{"compound": "monoclinic barium magnesium gallium arsenide (Ba₂MgGa₂As₄)", "space_group": "#12", "method": "SevenNet-0 (machine-learned potential)", "E_f [eV atom⁻¹]": -0.78}
{"compound": "orthorhombic iridium ruthenium oxide (Ir₃RuO₈)", "space_group": "#71", "method": "MACE-MPA-0 (machine-learned potential)", "E_f [eV atom⁻¹]": -1.00}
{"compound": "monoclinic ordered Sn₀.₅Ge₀.₅Se₂", "space_group": "#10", "method": "SevenNet-l3i5 (machine-learned potential)", "remark": "doubtful: it includes the strain energy of another functional's geometry", "E_f [eV atom⁻¹]": -0.22}
{"compound": "monoclinic Hf₃S₂Se₆Zr", "space_group": "#6", "method": "DFT-LDA", "remark": "doubtful: it includes the strain energy of another functional's geometry", "E_f [eV atom⁻¹]": -1.41}
{"compound": "monoclinic yttrium scandium telluride (YScTe₃)", "space_group": "#11", "method": "PET-OMAD-S (machine-learned potential)", "E_f [eV atom⁻¹]": -1.30}
{"compound": "orthorhombic Cd-Ga compound Cd₃Ga", "space_group": "#63", "method": "vdW-DF3-opt1", "remark": "doubtful: it includes the strain energy of another functional's geometry", "E_f [eV atom⁻¹]": 0.06}
{"compound": "rhombohedral CrNSiTi", "space_group": "#160", "method": "r2SCAN meta-GGA", "E_f [eV atom⁻¹]": -0.76}
{"compound": "orthorhombic Zr-Sn compound Zr₂Sn", "space_group": "#62", "method": "r²SCAN+SOC", "E_f [eV atom⁻¹]": -0.54}
{"compound": "tetragonal Al₄GeSnTe₂", "space_group": "#82", "method": "r2SCAN meta-GGA", "E_f [eV atom⁻¹]": -0.21}
{"compound": "orthorhombic chromium nickel molybdenum boride (CrNiMo₂B₂)", "space_group": "#30", "method": "r2SCAN meta-GGA", "E_f [eV atom⁻¹]": -0.19}
{"compound": "monoclinic CdHgSe₂Te₂Zn₂", "space_group": "#6", "method": "GAM", "E_f [eV atom⁻¹]": -0.31}
{"compound": "Ti2Ni12AlGa", "space_group": "I4/mmm", "method": "OFR2", "remark": "doubtful: it includes the strain energy of another functional's geometry", "E_f [eV atom⁻¹]": -0.45}
{"compound": "monoclinic As₃Ga₂In₃P₂", "space_group": "#8", "method": "HSE06 hybrid DFT", "E_f [eV atom⁻¹]": -0.38}
{"compound": "trigonal zirconium titanium iron selenide (Zr₃Ti₃FeSe₂)", "space_group": "#157", "method": "r²SCAN+rVV10", "E_f [eV atom⁻¹]": -0.68}
{"compound": "monoclinic V-Rh-Pt compound V₃Rh₂Pt₃", "space_group": "#6", "method": "BEEF-vdW", "remark": "doubtful: it includes the strain energy of another functional's geometry", "E_f [eV atom⁻¹]": -0.42}
{"compound": "cubic magnesium iron oxide (Mg₃FeO₄)", "space_group": "#221", "method": "RPA@r²SCAN", "E_f [eV atom⁻¹]": -2.61}